First-principles data

r2SCAN with independent particles and HSE06's gap, where absorption reaches 1 per μm predicts that Sb16O23 [No. 113] (gap: HSE06, wavelength: 589, thickness: 500) has an E(α = 1 μm⁻¹) of 3.09 eV.

an independent-particle absorption spectrum (r2SCAN, shifted to HSE06's gap) gives K3Ag3Sb2 [No. 166] an E(α = 1 μm⁻¹) of 1.75 eV, a high-frequency dielectric constant ε∞ in the independent-particle approximation of 8.29, a polarization-dependent absorption edge shift of 0.44 eV and a calculated absorption onset offset E_onset − Eg of 0.01 eV.

r2SCAN+rVV10 with independent particles and HSE06's gap, where absorption reaches 1 per μm gives NaSbBr4 [Pnna] an E(α = 1 μm⁻¹) of 3.32 eV.

r2SCAN+rVV10 with independent particles and HSE06's gap, where absorption reaches 1 per μm predicts that 2H-gallium(II) sulfide (remark: by direct transitions alone, 0.51 eV above the indirect gap) has an E(α = 1 μm⁻¹) of 2.91 eV.

r2SCAN with independent particles and HSE06's gap, where absorption reaches 1 per μm gives RaHfS3 [P63/mmc] an E(α = 1 μm⁻¹) of 1.20 eV.

r2SCAN with independent particles and r2SCAN+rVV10's gap, where absorption reaches 1 per μm gives SrSnSeS [P4mm] (gap: own, wavelength: 589, thickness: 500) an E(α = 1 μm⁻¹) of 0.32 eV.

r2SCAN with independent particles and HSE06's gap, where absorption reaches 1 per μm gives gamma-SnF2 [P41212] (remark: by direct transitions alone, 0.70 eV above the indirect gap) an E(α = 1 μm⁻¹) of 4.91 eV.

r2SCAN with independent particles and HSE06's gap, where absorption reaches 1 per μm predicts that AgMgF5 [No. 15] (remark: by direct transitions alone, 0.15 eV above the indirect gap) has an E(α = 1 μm⁻¹) of 2.47 eV.